PdCu<sub>4</sub> intermetallic (space group I4/m) (+1.5% axial strain in the [001] direction) was studied in HSE12s, where its electronic density of states near the Fermi level (within about 0.2 eV) equals 0.235 states/eV per atom, its strain energy equals 0.536 meV/atom and its σ<sub>uniaxial</sub> (tensile > 0) equals 0.936 GPa.
Mg<sub>3</sub>In intermetallic (space group P6<sub>3</sub>/mmc) was studied in r2SCAN meta-GGA, where its electronic density of states near the Fermi level (within about 0.2 eV) equals 0.406 states/eV per atom.
Cu3Au-type PtNi<sub>3</sub> (+1% equibiaxial strain in (001)) was studied in WC, where its electronic density of states near the Fermi level (within about 0.2 eV) equals 1.641 states/eV per atom, its average band velocity magnitude at E<sub>F</sub> equals 2.534 10⁵ m/s, its degree of spin polarisation around E<sub>F</sub> equals -63.63 % and its largest local spin magnetic moment μ<sub>spin</sub> equals 0.728 μB.
Within PBEsol+SOC, Ti<sub>3</sub>ReAu<sub>2</sub> intermetallic (space group P4/mmm) is found to have an electronic density of states near the Fermi level (within about 0.2 eV) of 0.820 states/eV per atom, a largest local spin magnetic moment μ<sub>spin</sub> of 0.682 μB and a magnitude of the largest atomic orbital magnetic moment of 0.025 μB.